Calculated properties

MACE-MPA-0 (machine-learned potential) run on SiC3 (P-4m2) (remark: doubtful: the cell and its end members may not have kept one structure) finished: alloy formation energy referenced to the Fd-3m phases of carbon and silicon = 428.4 meV/atom